When a surface Zn atom (bonded to 3 O, and to S of the adsorbate; 1.1 Å below the adsorbate-free surface's top heavy atom) beside reacted EtSH (split into C2H5S (on Zn) and H (on O)) on hydroxylated (0001) slab of wurtzite ZnO (bridging OH: 5.6 nm⁻²) (coverage 0.92 × 10¹⁴ cm⁻²) is calculated with HSE06 ΔSCF on r²SCAN+rVV10 geometries (remark: its lab check passed, but had no case like this; the slab has an unscreened polarization field; the slab's own field lowers the top's lines by roughly 0.2 eV against the substrate's; its calibration, in a metal, may not carry over; other products may be lower), the Zn 2p3/2 binding energy (referenced to the vacuum level of the adsorbate-free surface, calibrated to one measured line) is 1024.52 eV.

We ran HSE06 ΔSCF on r²SCAN+rVV10 geometries on a surface Zn atom (bonded to 4 O; 1.6 Å below the adsorbate-free surface's top heavy atom) beside the adsorbed product of the step Ta(NMe2)5 → Ta(NMe2)4* + NMe2* on pristine surface of amorphous InGaZnO4 (coverage 0.86 × 10¹⁴ cm⁻²) (remark: its lab check passed, but had no case like this; one small patch, and a learned potential made the glass; its calibration, in a metal, may not carry over; the product may have lower forms) and found that its Zn 2p3/2 binding energy (referenced to the vacuum level of the adsorbate-free surface, calibrated to one measured line) is 1027.20 eV.